Sc3Ni20P6 in Fm-3m by r²SCAN → reflectivity at 450 nm 52 %, reflectivity at 550 nm 50 %, reflectivity at 633 nm 51 %, reflectivity at 650 nm 51 %
RhGaAl2 in Cmcm by r²SCAN → reflectivity at 450 nm 51 %, reflectivity at 550 nm 51 %, reflectivity at 633 nm 53 %, reflectivity at 650 nm 53 %
Ni5Cu2Zn in I4/mmm by r²SCAN → reflectivity at 450 nm 57 %, reflectivity at 550 nm 66 %, reflectivity at 633 nm 67 %, reflectivity at 650 nm 68 %
LaScGa4 in P6/mmm by r²SCAN → reflectivity at 450 nm 49 %, reflectivity at 550 nm 58 %, reflectivity at 633 nm 53 %, reflectivity at 650 nm 54 %